DFT (r2SCAN) run on LiNbO3-type magnesium titanate (11-20), d_slab = 5.1 Å finished: electron affinity (EA) = 3.21 eV
DFT (LDA) run on LiBaGaP2 (C2/m), (100) surface, 16.2 Å film finished: electron affinity (EA) = 3.14 eV
AM05 run on trigonal lanthanum lutetium oxide (11-20) (P3m1, trigonal), d_slab = 5.6 Å finished: electron affinity (EA) = 0.69 eV
r2SCAN+D3(BJ)-ATM run on GeBiTe3 (P-31m), sheet, 3 layers finished: electron affinity (EA) = 4.31 eV